1. cubic VMnRu2 (Fm-3m): r²SCAN volume 13 Å³/atom
2. cubic Ca2OsH6 (Fm-3m): r²SCAN shifted to the HSE06 gap onset of direct absorption at 10 per μm 5.00 eV, direct absorption at 589 nm 0.00 per μm, efficiency of an ideal solar cell 0.5 μm thick by direct absorption 0.0 %
3. monoclinic Sr2FeHfO6 (C2/m): r²SCAN+U states at the Fermi level 0.036 per eV per atom
4. hexagonal Y6CuTe2 (P-62m): r²SCAN+rVV10 nearest neighbours (Y–Cu) 2.84 Å, nearest neighbours (Y–Te) 3.23 Å
5. rhombohedral Ba6Sc2W3O18 (R-3m): r²SCAN + SOC valence spin splitting 0.00 meV, valence spin splitting coefficient α 0.00 eV Å, conduction spin splitting 0.00 meV, conduction spin splitting coefficient α 0.00 eV Å
6. Ta2VMn3 (P63/mmc): r²SCAN plasma frequency 1.77 eV, rms Fermi velocity 1.42 ×10⁵ m/s, resistivity times mean free path 24.2 ×10⁻¹⁶ Ω m², lowest plasma frequency 1.52 eV, highest plasma frequency 2.20 eV, resistivity times mean free path along best axis 16.4 ×10⁻¹⁶ Ω m²
7. SrMg2InSn2 (P-3m1): r²SCAN electrons per atom (filled shells, In 5s) 1.6, band centre from the Fermi level (filled shells, In 5s) -5.02 eV, electrons per atom (filled shells, In 5p) 2.3, band centre from the Fermi level (filled shells, In 5p) -3.40 eV, electrons per atom (filled shells, Sn 5s) 1.7, band centre from the Fermi level (filled shells, Sn 5s) -6.98 eV
8. Rb2MoBr6 (Fm-3m): r²SCAN+U+rVV10 mean Bader charge (Rb) 0.87 e, mean Bader charge (Mo) 1.73 e, mean Bader charge (Br) -0.58 e
9. rhombohedral strontium monoselenide (R3m): r²SCAN+rVV10 shifted to the HSE06 gap onset of direct absorption at 1 per μm 3.57 eV, computed onset above band gap 0.39 eV, onset of direct absorption at 10 per μm 3.72 eV, direct absorption at 589 nm 0.00 per μm, efficiency of an ideal solar cell 0.5 μm thick by direct absorption 0.9 %
10. tetragonal KSb4F13 (I4/m): r²SCAN+rVV10 gap slope with pressure -61.3 meV/GPa, computed gap slope with log volume 1.53 eV, computed least direct gap slope with log volume 1.69 eV, hydrostatic bulk modulus 25.0 GPa
11. orthorhombic FeGeOSe (Pca2_1): r²SCAN net magnetic moment 0.0 μB/atom
12. tetragonal SrCe2PN5 (I4/mcm): r²SCAN nearest neighbours (P–N) 1.66 Å, nearest neighbours (Ce–N) 2.34 Å, nearest neighbours (Sr–N) 2.68 Å
13. monoclinic RbVOBr4 (C2): r²SCAN+rVV10 shifted to the HSE06 gap computed onset above band gap 0.02 eV, onset of direct absorption at 10 per μm 2.19 eV, efficiency of an ideal solar cell 0.5 μm thick by direct absorption 22.8 %
14. triclinic La3NiSiS7 (P1): r²SCAN computed band gap 0.3 eV
15. monoclinic calcium metaniobate (C2/m): r²SCAN hole mass (at 7° from the normal to the bc plane) 1.0 m_e, hole mass (at 7° from c) 1.8 m_e, hole mass (along b) 20 m_e
16. trigonal KCaCeBr6 (P-31c): HSE06 sizes of the largest moments within atomic spheres (Ce) 0.99 μB
17. La6SbP2S3 (C2/m): r²SCAN+rVV10 mean Bader basin volume (La) 22.9 Å³, mean Bader basin volume (Sb) 39.5 Å³, mean Bader basin volume (P) 32.5 Å³, mean Bader basin volume (S) 29.8 Å³
18. monoclinic HoNi2B2 (C2/c): r²SCAN absorption of a small sphere in water (400 to 700 nm) 19 μm²/μm³, absorption of a small sphere in water (700 to 1350 nm) 6.1 μm²/μm³
19. monoclinic Ba2SrRhO6 (C2/m): r²SCAN electron density of states mass 1.5 m_e, effective density of conduction states at 300 K 4.7e+19 per cm³, distance to the next conduction band of its spin 0.32 eV, hole mass 8.3 m_e, hole density of states mass 12 m_e, effective density of valence states at 300 K 1e+21 per cm³
20. trigonal KTlSeO3 (P-3m1): r²SCAN nearest neighbours (Se–O) 1.70 Å, nearest neighbours (K–O) 2.62 Å, nearest neighbours (Tl–O) 3.08 Å
21. 3R-WS2 (R3m): r²SCAN+rVV10 mean electron effective mass 0.59 m_e
22. monoclinic La3YMg (C2/m): r²SCAN resistivity times mean free path along worst axis 35.1 ×10⁻¹⁶ Ω m², spin polarisation of current 1 %
23. orthorhombic Ti3MoAu (Cmcm): r²SCAN formation energy -0.3 eV/atom
24. monoclinic Ba4AsH5 (C2/m): HSE06 computed band gap 1.8 eV